compound  space group  system  method  remark  result
SnSrTi2O6  Amm2, orthorhombic  -  GGA-PBEsol  -  formation energy per atom -2.8 eV/atom
SnSi3  Fmm2  +2% uniaxial strain along [001]  PBE+D2  -  calculated bandgap 0.0 eV
LaYTi2S6  Fm-3m, cubic  -  r²SCAN  doubtful: it includes the strain energy of another functional's geometry  formation energy per atom -1.7 eV/atom
TaZn2  Cmmm, orthorhombic  under uniaxial strain of +1.6% in the [001] direction, other dimensions fixed  GGA-PBEsol  -  mean nearest-neighbour distance 2.727 Å; smallest first-neighbour distance of tantalum 2.735 Å; longest Ta–neighbour distance in the first coordination sphere 2.845 Å
Hf5SiN8  R-3m  -  GGA-PBE  -  average electron effective mass 0.34 m0
LiLaHfTiO6  F-43m, cubic  at 10 GPa  LDA  -  average electron effective mass 0.58 m0
PbGeCTe  R3m, rhombohedral  -  rVV10  -  lowest Γ-point phonon frequency excluding acoustic modes (imaginary reported as negative) 48.09 cm-1
BiSb (bismuth antimonide)  P4/mmm, tetragonal  -  r²SCAN+rVV10  -  V/N 32 Å3/atom
Ge2N2O  Cc, monoclinic  ε_[010] = +0.5%, uniaxial  WC  -  harmonic mean of the directional hole effective masses 1.998 m0
Cu2AsCl  P-6m2  -  PBE+D3(BJ)  -  electronic density of states near the Fermi level (within about 0.4 eV) 0.278 states/eV per atom
Ta2CrMoP4  P3m1, trigonal  -  r²SCAN  -  formation energy per atom -0.7 eV/atom
half-Heusler ScNiSb  -  -  GGA-PBEsol  -  ν (Hill average) 0.234; polycrystalline P-wave velocity 5.554 km/s; transverse elastic wave velocity in the polycrystal 3.275 km/s; Debye temperature derived from elastic moduli 409.9 K
ordered W0.5Mo0.5S2  P-3m1, trigonal  -  PBE+D3(BJ)  -  V/N 17 Å3/atom
ordered Ge0.25Si0.75  P3m1, trigonal  (10-10)-plane biaxial strain: +2%  Tersoff (force field)  -  V/N 21 Å3/atom
PbSrZr2O6  P4/mmm, tetragonal  at 3 GPa  GGA-PBE  -  volumetric change -1.852 %
W2CoGa  Fm-3m, cubic  -  WC  -  electronic density of states near the Fermi level (within about 0.2 eV) 0.934 states/eV per atom; average band velocity magnitude at EF 3.402 10⁵ m/s; spin polarization ratio near the Fermi energy -47.92 %; maximum local spin moment 1.097 μ_B
TiW2NbSi4  Pmm2, orthorhombic  -  PET-OMat-S (machine-learned potential)  -  V/N 15 Å3/atom
In2AlPAs2  Cm, monoclinic  -  GGA-PBEsol  -  calculated bandgap 0.8 eV
B1 gallium phosphide  -  -  GGA-PBEsol  -  electronic density of states near the Fermi level (within about 0.2 eV) 0.530 states/eV per atom; average band velocity magnitude at EF 8.337 10⁵ m/s
Co4Ag  C2, monoclinic  applied [100]–[010] shear of +4.5%  PET-OMat-S (machine-learned potential)  -  strain energy Es 4.544 meV per atom; tangential stress 2.590 GPa
TiGeO4  Pmmm  +2% uniaxial strain along [100]  GGA-PBE  -  lattice constant a 2.987 Å; unit cell dimension b 6.435 Å; unit cell dimension c 6.442 Å; density ρ 4.948 g/cm3; mean nearest-neighbour distance 1.943 Å; smallest first-neighbour distance of germanium 1.931 Å
ZrSi5C5Sn  Cm, monoclinic  -  GGA-PBEsol  -  density ρ 4.454 g/cm3; mean nearest-neighbour distance 1.937 Å; lattice constant a 15.21 Å; unit cell dimension b 3.088 Å; unit cell dimension c 7.463 Å; conventional unit cell angle β 119.2 degrees
Ga4P3As  Cm  -  GGA-PBEsol  -  polycrystalline P-wave velocity 5.752 km/s; transverse elastic wave velocity in the polycrystal 3.358 km/s; Debye temperature derived from elastic moduli 403.8 K
LaYNb2O8  P2, monoclinic  -  r²SCAN  -  lattice constant a 5.198 Å; unit cell dimension b 5.576 Å; unit cell dimension c 5.410 Å; density ρ 5.767 g/cm3; mean nearest-neighbour distance 1.982 Å; conventional unit cell angle β 95.86 degrees